Co2Pt2NiRh2 (space group Pm) by BEEF-vdW (remark: doubtful: it includes the strain energy of another functional's geometry) → energy of mixing from Co2Pt2Ni3 and Co2Pt2Rh3 in the R3m structure 11.41 meV/atom
Co<sub>4</sub>Pt<sub>4</sub>Ni<sub>5</sub>Rh (space group Pm, no. 6) by BEEF-vdW (remark: doubtful: it includes the strain energy of another functional's geometry) → energy of mixing from Co2Pt2Ni3 and Co2Pt2Rh3 in the R3m structure -0.587 meV/atom